DFT results

HSE06 run on ilmenite ZnSnO₃, uniaxial [0001] strain of -1% finished: mean transverse normal strain = 0.210 %
r²SCAN run on ordered In₂.₅Ga₀.₅Te₄ [I-4, #82], uniaxial [001] strain of +1.5% finished: mean transverse normal strain = -0.467 %
r²SCAN run on rhombohedral Lu₆MoO₁₂, uniaxial [0001] strain of -1% finished: mean transverse normal strain = 0.249 %
r²SCAN run on Zr₈In₄Cd₃Ga [I4/mmm, #139], uniaxial [001] strain of -1.5% finished: mean transverse normal strain = 0.575 %
GGA-PBEsol run on CdGd3O [R-3m], -1% uniaxial strain along [0001] finished: mean transverse normal strain = 0.269 %
r²SCAN run on La₂Y₃LuO₉ [P3m1, #156], uniaxial [0001] strain of -2.4% finished: mean transverse normal strain = 0.639 %
HSE06 run on rhombohedral BaBiO3 [R-3], -2% uniaxial strain along [0001] finished: mean transverse normal strain = 0.537 %
HSE06 run on Na₃GaI₄ [I4/mmm, #139], uniaxial [110] strain of +1.5% finished: mean transverse normal strain = -0.445 %
r²SCAN run on trigonal BaSi₂ [P-3m1, #164], uniaxial [11-20] strain of -1.6% finished: mean transverse normal strain = 0.438 %
GGA-PBEsol run on GdPd₂Si₂ [I4/mmm, #139], uniaxial [001] strain of -3% finished: mean transverse normal strain = 1.397 %
GGA-PBEsol run on L10 CoPt, uniaxial [001] strain of -0.5% finished: mean transverse normal strain = 0.157 %
HSE06 run on Mg3Hg4Se2Te5 [R3m], +1.6% uniaxial strain along [0001] finished: mean transverse normal strain = -0.418 %
r²SCAN run on FeMn3Ni3 [R3m], +1.6% uniaxial strain along [0001] finished: mean transverse normal strain = -0.302 %
r²SCAN run on β-BaCu₂S₂, uniaxial [110] strain of +0.75% finished: mean transverse normal strain = -0.264 %
r²SCAN run on tetragonal MoGe₂, uniaxial [110] strain of +0.8% finished: mean transverse normal strain = -0.110 %
r2SCAN+D3(BJ) run on 1T-NbTe₂ [P-3m1, #164], uniaxial [11-20] strain of -0.8% finished: mean transverse normal strain = 0.216 %